Calculated properties

* KBiS2 in R-3m, (10-10) surface, 6.0 Å film: PBE+D3 (remark: doubtful: it includes the strain energy of another functional's geometry) γ_surf 0.98 J/m^2
* alpha-silver aluminate, (11-20) slab, 7.3 Å slab: PBE γ_surf 1.15 J/m^2
* indium nitride, (11-20) slab, 3.5 Å slab: vdW-DF-cx (remark: doubtful: it includes the strain energy of another functional's geometry) γ_surf 1.39 J/m^2
* Ru2IrNi2Al5 in P4mm, (110) slab, 6.3 Å slab: PBEsol γ_surf 2.19 J/m^2
* L10 AuCu in P4/mmm, (110) surface, 4.0 Å film: EAM (force field) γ_surf 1.50 J/m^2
* Ga2Al3P2As3 in Imm2, (100) surface, 7.9 Å film: PET-OMat-S+D3(BJ) (machine-learned potential) γ_surf 0.97 J/m^2
* BaSr4 in R-3m, (0001) surface, 17.2 Å film: PBEsol γ_surf 0.39 J/m^2
* LaAuAl3 in I4mm, (100) slab, 4.4 Å slab: PBEsol (remark: doubtful: it includes the strain energy of another functional's geometry) γ_surf 1.37 J/m^2
* TiPt8 in I4/mmm, (001) surface, 7.9 Å film: CHGNet 0.3.0 (machine-learned potential) γ_surf 1.27 J/m^2
* ZnHgSSe in P3m1, (11-20) slab, 8.3 Å slab: PBE+D3(BJ) (remark: doubtful: it includes the strain energy of another functional's geometry) γ_surf 0.37 J/m^2
* InGa2PSb2 in P3m1, (11-20) surface, 4.3 Å film: PBE+D3(BJ) (remark: doubtful: it includes the strain energy of another functional's geometry) γ_surf 0.50 J/m^2
* Pb6S5Se in C2/m, (100) slab, 6.3 Å slab: PET-OMat-S (machine-learned potential) γ_surf 0.59 J/m^2